Calculated properties

| crystal | system | functional | remark | shortest O-H···O hydrogen bond length, from the adsorbate's H to the acceptor [Å] | maximum change in S–O bond length upon adsorption [Å] | maximum change in O–H bond length upon adsorption [Å] |
|---|---|---|---|---|---|---|
| MeSO3H adsorbed on amorphous SiO2 with 4.1 OH per nm² | 0.69 intact molecules per nm² | r2SCAN+rVV10 | distant slab atoms move, so it may depend on the cell's size; one small patch, and a learned potential made the glass; the surface is metastable, as it has a lower form | 1.73 | -0.042 | 0.031 |